Calculated properties

Q: What does HSE06 give for Cu on Zr's site in monoclinic ZrO2 (space group P21/c) (charge 0, spin 1/2, about C1 symmetry, nucleus: Cu with 4 O at 1.81 to 1.89 Å, part of the defect, 3.07 Å from the atom with the most spin) (remark: transition-metal guests' couplings missed their lab check)?
A: The Fermi contact contribution to the ⁶³Cu hyperfine coupling is -5.47 MHz and the ⁶³Cu anisotropic hyperfine constant b (A∥ = a + 2b) is 2.39 MHz.

Task: estimate the HSE06 result for Cu on Zn's site next to interstitial H in wurtzite ZnO (space group P63mc) (charge +1, spin 1/2, about Cs symmetry, nucleus: Cu with 3 O at 1.84 to 1.90 Å and 1 H at 1.99 Å, part of the defect and with the most spin) (remark: transition-metal guests' couplings missed their lab check; much of the isotropic part may be the PAW potential's error; the orbital term is left out, and may be large).
Answer: Fermi contact contribution to the ⁶³Cu hyperfine coupling -215 MHz

Task: estimate the HSE06 result for a Cu dopant on a Ti site in rutile (TiO2) (charge 0, spin 3/2, about C1 symmetry, nucleus: Cu with 6 O at 1.96 to 1.99 Å, part of the defect and with the most spin) (remark: transition-metal guests' couplings missed their lab check; a lower, rearranged state exists; much of the isotropic part may be the PAW potential's error; the orbital term is left out, and may be large).
Answer: Fermi contact contribution to the ⁶³Cu hyperfine coupling -200 MHz

Task: estimate the r²SCAN on HSE06 geometries result for a Cu dopant on an Al site in sapphire (Al2O3) (charge 0, spin 1, about C3 symmetry, nucleus: Cu with 6 O at 1.93 to 2.00 Å, part of the defect and with the most spin) (remark: transition-metal guests' couplings missed their lab check; much of the isotropic part may be the PAW potential's error; the orbital term is left out, and may be large).
Answer: Fermi contact contribution to the ⁶³Cu hyperfine coupling -248 MHz

Q: What does DD-PBE0 on HSE06 geometries give for Cu on Ga's site in β-Ga2O3 (space group C2/m) (charge 0, spin 1, on the Ga site with 6 O at a mean 2.00 Å, about Cs symmetry, nucleus: Cu with 6 O at 1.94 to 2.05 Å, part of the defect and with the most spin) (remark: transition-metal guests' couplings missed their lab check; much of the isotropic part may be the PAW potential's error; the orbital term is left out, and may be large)?
A: The Fermi contact contribution to the ⁶³Cu hyperfine coupling is -299 MHz.

Q: What does HSE06 give for a Cu dopant on a Si site in sinoite (Si2N2O) (charge -1, spin 1, about C1 symmetry, nucleus: Cu with 1 O at 1.82 Å and 3 N at 1.87 to 1.91 Å, part of the defect and with the most spin) (remark: transition-metal guests' couplings missed their lab check; much of the isotropic part may be the PAW potential's error; the orbital term is left out, and may be large)?
A: The Fermi contact contribution to the ⁶³Cu hyperfine coupling is -211 MHz.

Task: estimate the PBEsol on HSE06 geometries result for Cu on Si's site in zinc-blende SiGe (space group F-43m) (an ordered alloy, charge 0, spin 1/2, about Cs symmetry, nucleus: Cu with 4 Ge at 2.33 to 2.39 Å, part of the defect, 2.39 Å from the atom with the most spin) (remark: transition-metal guests' couplings missed their lab check; not the lowest state that a search found; not HSE06's ground state; probably depends on the cell's size; a mean over unlike nuclei or directions; sensitive to the k-mesh; much of the isotropic part may be the PAW potential's error; rough, as it's sensitive to the k-mesh; the orbital term is left out, and may be large).
Answer: Fermi contact contribution to the ⁶³Cu hyperfine coupling -12.1 MHz